Calculated properties

Crystal & Space group & System & Method & Remark & E_form [eV/atom] & experimental value \\
\hline
As2Se3 & Pnma, No. 62 & - & SOGGA & doubtful: it includes the strain energy of another functional's geometry & -0.09 & As2Se3 (phase not stated): formation enthalpy -102.6 kJ/mol, or -0.2127 eV/atom \\
AuCsSSe2 & C2/c, No. 15 & - & HSE & - & -0.53 & - \\
ordered CaPtSi0.5Ge2.5 & Amm2, No. 38 & - & vdW-DF-C09 & doubtful: it includes the strain energy of another functional's geometry & -0.60 & - \\
MgSn2O3 & C2/m & - & SCAN & doubtful: it includes the strain energy of another functional's geometry & -1.82 & - \\
AlBaInPo4 & I222, No. 23 & - & r²SCAN & - & -0.79 & - \\
CoGeSm & Pnma, No. 62 & - & MACE-MPA-0 (machine-learned potential) & - & -0.61 & - \\
PtSSi & Pca21, No. 29 & - & GGA-PBEsol & - & -0.82 & - \\
MoS4Ti & Cm, No. 8 & freestanding sheet, layer number N = 1 & LDA & doubtful: it includes the strain energy of another functional's geometry & -1.21 & - \\
Nb4Pd9Pt3 & Cm, No. 8 & - & optB88-vdW & doubtful: it includes the strain energy of another functional's geometry & -0.52 & - \\
Sb2SnTe4Se & P1 & - & rev-vdW-DF2 & - & -0.04 & - \\
RuAl5 & I4/mcm & - & LAK & - & -0.33 & - \\
B3GaN4 & P-43m, No. 215 & - & rSCAN & doubtful: it includes the strain energy of another functional's geometry & -0.76 & - \\
CuPdSc & Cmcm, No. 63 & - & MACE-MPA-0 (machine-learned potential) & - & -0.59 & - \\
AgBa4In & P4/mmm, No. 123 & - & r2SCAN+SOC & doubtful: it includes the strain energy of another functional's geometry & -0.28 & - \\
Ba3Cu2Si4 & C2/m & - & r²SCAN & - & -0.42 & - \\
CoGe2Zr3 & Pnma, No. 62 & - & vdW-DF-cx & doubtful: it includes the strain energy of another functional's geometry & -0.76 & - \\